{"formula": "Ge2SSn4Te5", "sg": "P3m1", "xc": "DFT-r2SCAN", "computed energy gap [eV]": 0.37}